DFT results

We ran HSE on Ga2TeS2 [Cc, no. 9] and found that its net spin moment is 0.0 Bohr magnetons per atom.